{"formula": "amorphous InGaZnO4 with a low mass density of 5.53 g cm⁻³", "case": "In atom (with a share of the trapped electrons; neighbours O at 2.21, 2.25, 2.30, 2.39 and 2.42 Å; nearest metal In at 2.87 Å; 2.76 Å from the defect) at interstitial H (charge -1; as a hydroxyl; nearest metals Ga at 2.3 Å, Zn at 2.6 Å, In at 2.8 Å, In at 2.8 Å and Zn at 2.9 Å)", "xc": "r2SCAN", "remark": "a learned potential made the glass; it may ionize in a larger cell; metals trap two of the electrons, and in HSE06 such forms are almost never as stable as charge +1; includes a lasting rearrangement of the glass", "increase in s-electron count within the atomic sphere relative to the same atom without the defect": 0.14}